Computed values

Formula & Space group & System & Method & Remark & Result \\
\hline
CaMg4Au2 & P42/mnm & Na substituting for Ca, 1 in 4 & r2SCAN+SOC & - & density of states within about 0.4 eV of the Fermi energy 0.366 states/eV per atom \\
WMoPtAl$_{9}$ & No. 149 & neutral missing aluminum atom (v$_\text{Al}$) (site 3 of 4), simulation box of 36 atoms & DFT (PBEsol) & - & density of states within about 0.4 eV of the Fermi energy 0.471 states/eV per atom \\
UPtIn(10$\bar{1}$0) slab & No. 189 & 6.3 Å thin film & DFT (PBEsol) & - & surface energy γ 1.62 J/m2 \\
MgLa$_{2}$Y & No. 119 & - & hybrid DFT (HSE06) & - & density of states within about 0.2 eV of the Fermi energy 1.155 states/eV per atom; average Fermi velocity 2.927 10⁵ m/s \\
SrRh$_{6}$SiAs$_{3}$ & No. 187 & neutral interstitial arsenic (As$_\text{i}$), pure-element reservoirs, 33-atom supercell & DFT (r2SCAN) & - & formation energy E$_{f}$ 4.48 eV \\
Ga$_{2}$AlP$_{3}$ & No. 6 & silicon dopant on an aluminum site (Si$_\text{Al}$) (site 1 of 2), 1 in every 4 substituted & hybrid DFT (HSE06) & - & computed largest gap near E$_{F}$ 1.889 eV; computed highest occupied to lowest unoccupied eigenvalue gap 0.000 eV \\
Mg$_{2}$Cd$_{4}$SeTe$_{5}$ & No. 156 & neutral missing cadmium atom (v$_\text{Cd}$) (site 4 of 4), simulation box of 48 atoms & DFT (r2SCAN) & - & computed largest gap near E$_{F}$ 1.046 eV; computed highest occupied to lowest unoccupied eigenvalue gap 0.000 eV \\
half-Heusler YbPtBi & - & aluminum dopant on a platinum site (Al$_\text{Pt}$), 1 in every 16 substituted & DFT (PBEsol) & doubtful & density of states within about 0.4 eV of the Fermi energy 5.348 states/eV per atom \\
K2SnBr4 & C2/m & (100) surface, 12.4 Å film & HISS & - & computed smallest direct gap 4.072 eV \\
Fe$_{4}$Pt$_{5}$Ni(101) slab & No. 123 & 10.6 Å thin film & HISS & - & density of states within about 0.2 eV of the Fermi energy 0.294 states/eV per atom; DOS spin polarization near E$_{F}$ -20.94 % \\
La$_{8}$AuZn$_{2}$(110) slab & No. 12 & 10.0 Å thin film & PBEsol+D3(BJ) & - & workfunction 2.87 eV \\
Fe$_{4}$GaSn$_{2}$Ge & No. 107 & - & DFT (PBEsol) & - & computed electronic band gap 0.00 eV \\
Ca3La2 & R-3m & neutral Ca vacancy (next to 9 Ca and 3 La), 35-atom cell & hybrid DFT (HSE06) & - & density of states within about 0.4 eV of the Fermi energy 1.052 states/eV per atom \\
Co$_{6}$NiAgCu$_{4}$ & No. 8 & - & hybrid DFT (HSE06) & - & density of states within about 0.4 eV of the Fermi energy 0.310 states/eV per atom; DOS spin polarization near E$_{F}$ -25.97 %; largest local magnetic moment (spin contribution) 2.332 Bohr magnetons; excess enthalpy over a mechanical mixture of Amm2 Co$_{3}$AgCu$_{2}$ and Amm2 Co$_{3}$NiCu$_{2}$ 26.38 meV/atom \\
MgPb$_{4}$Se$_{5}$(110) slab & No. 12 & 12.0 Å thin film & hybrid DFT (HSE06) & - & computed smallest direct gap 1.824 eV \\
Zr2TiNb2N5 & I4mm & (110) surface, 8.8 Å film & HSE12s & - & workfunction 2.54 eV \\